LDA against the same mixture run on Cu2K4Te5 in Imm2, compare: mixture finished: energy above the competing phase assemblage in the local-density approximation = 15 meV atom⁻¹
r2SCAN+rVV10 run on K4HCl2 in R-3m finished: spectral width of the transparent region above the lowest plasmon frequency = 3.28 eV, width of the energy window where the principal components of Re ε differ in sign = 1.16 eV, C* (CIE L*C*h) = 30, lightness L* = 47, a* value = -30, CIELAB b* = 6
DD-r2SCANH with spin-orbit coupling run on CuIn2Se3I in P1 finished: calculated electronic band gap = 1.6 eV
PET-OMAD, harmonic (on a structure that the potential relaxed and DFT didn't) run on NaRb2As in Cmcm, element: Na finished: lowest zone-center optical phonon frequency (MLIP, imaginary shown as negative) = 47 1/cm, MLIP highest zone-center phonon frequency without the non-analytical correction = 247 1/cm, lowest phonon frequency at cell-doubling wavevectors from a machine-learning potential (negative if imaginary) = 24 1/cm, MLIP minimum phonon frequency ω_min (negative if imaginary, otherwise 0) = 0 1/cm, phonon ω_max (MLIP) = 250 1/cm, average vibrational frequency calculated with a machine-learned force field = 86 1/cm